DFT results

crystal  case  method  remark  result
model SiOCH: methylated a-SiO2, 2.8 Si-CH3 nm⁻², 1.4 OH nm⁻²  reaction O-H* + NiCp2 → O-Ni(C5H5)* + CpH (NiCp2 = bis(cyclopentadienyl)nickel), 1.45 nm² cell, gas at 10 Pa  transition-state theory on r2SCAN+rVV10  this method missed its lab check on sticking probabilities; one patch of a glass that a learned potential made; the slab may have a lower form  Arrhenius activation energy of the surface reaction starting from the adsorbed state at 250 °C 0.75 eV; log10 A (s⁻¹), reaction from the adsorbed state, 250 °C 11.9; log10 of the rate constant from the adsorbed state in s⁻¹ at 250 °C 4.7; log10 of the reverse rate constant in s⁻¹ at 250 °C 9.3; log10 of the reactive sticking coefficient at 250 °C -6.7
TiN(100) (clean surface)  reaction [C5H7O2]* + Ru(cymene)(chd) → [C5H7O2]Ru(cymene)* + chd (Ru(cymene)(chd) = (1,3-cyclohexadiene)(p-cymene)ruthenium) at a full inhibitor layer of acetylacetone (enol) (bound by Hacac → C5H7O2* + ½ H2; 3.4 per nm²), less one molecule per cell,, 1.78 nm² cell, gas at 10 Pa  transition-state theory on rev-vdW-DF2//r2SCAN+rVV10  not checked against measurements; a higher saddle may lie on the way; from a constrained structure, not a true saddle; its electronic state is in doubt; with estimated vibrations  Arrhenius activation energy of the surface reaction starting from the adsorbed state at 250 °C 2.92 eV; log10 of the rate constant from the adsorbed state in s⁻¹ at 250 °C -15.6
Cl-covered m-HfO2(-111) (terminal: 2.3 nm⁻², bridging: 6.9 nm⁻²)  reaction Cl* + Hf(MeCp)2Me(OMe) → Me* + Hf(MeCp)2Cl(OMe) (Hf(MeCp)2Me(OMe) = methoxo(methyl)bis(methylcyclopentadienyl)hafnium), 1.31 nm² cell, gas at 10 Pa  transition-state theory on ωB97M-V//r2SCAN+rVV10  r2SCAN+rVV10 missed its lab check on sticking probabilities; includes the strain of a crowded layer  Arrhenius activation energy of the surface reaction starting from the adsorbed state at 250 °C 1.67 eV; log10 of the rate constant from the adsorbed state in s⁻¹ at 250 °C -5.4; log10 of the reverse rate constant in s⁻¹ at 250 °C -4.1; log10 of the reactive sticking coefficient at 250 °C -16.6
Cu (111), bare  reaction HfCp(NMe2)3 → C11H22HfN3* + H* (by C-H scission; HfCp(NMe2)3 = (cyclopentadienyl)tris(dimethylamido)hafnium) at a full inhibitor layer of isopropanol (bound by iPrOH → C3H7O* + ½ H2; 3.4 per nm²), 1.48 nm² cell, gas at 10 Pa  transition-state theory on r2SCAN+rVV10  not checked against measurements; the inhibitors move aside, over an unknown barrier; with estimated vibrations  Arrhenius activation energy of the surface reaction starting from the adsorbed state at 250 °C 1.01 eV; log10 A (s⁻¹), reaction from the adsorbed state, 250 °C 12.7; log10 of the rate constant from the adsorbed state in s⁻¹ at 250 °C 3.0; log10 of the reactive sticking coefficient at 250 °C -10.8
Ru (0001), bare  reaction Ru(tmm)(CO)3 → C7H5O3Ru* + H* (by C-H scission; Ru(tmm)(CO)3 = tricarbonyl(trimethylenemethane)ruthenium) at a full inhibitor layer of p-toluidine (bound by toluidine → C7H8N* + ½ H2; 1.9 per nm²), 1.57 nm² cell, gas at 10 Pa  transition-state theory on optB88-vdW//r2SCAN+rVV10  not checked against measurements; the inhibitors move aside, over an unknown barrier; with estimated vibrations  Arrhenius activation energy of the surface reaction starting from the adsorbed state at 250 °C 1.45 eV; log10 of the rate constant from the adsorbed state in s⁻¹ at 250 °C -1.5; log10 of the reactive sticking coefficient at 250 °C -14.1
W (110), bare  reaction Hf(NMe2)4 → C8H23HfN4* + H* (by C-H scission; Hf(NMe2)4 = tetrakis(dimethylamido)hafnium) at a full inhibitor layer of benzoic acid (bound by PhCOOH → C7H5O2* + ½ H2; 2.0 per nm²), 1.48 nm² cell, gas at 10 Pa  transition-state theory on optB88-vdW//r2SCAN+rVV10  not checked against measurements; with estimated vibrations  Arrhenius activation energy of the surface reaction starting from the adsorbed state at 250 °C 0.66 eV; log10 of the rate constant from the adsorbed state in s⁻¹ at 250 °C 2.1; log10 of the reverse rate constant in s⁻¹ at 250 °C 4.5; log10 of the reactive sticking coefficient at 250 °C -7.8